Computed values

Q: What does GGA-PBEsol give for Pd2NiCo3Fe2 [No. 2]?
A: The density of states within about 0.4 eV of the Fermi energy is 1.113 states/eV per atom, the spin polarization near the Fermi level is -59.88 % and the largest local magnetic moment (spin contribution) is 2.667 μB.

Task: estimate the GGA-PBEsol result for a Nb_Zr center in GaCu2Zr [No. 194] (substituted fraction x = 1/8).
Answer: density of states within about 0.4 eV of the Fermi energy 0.411 states/eV per atom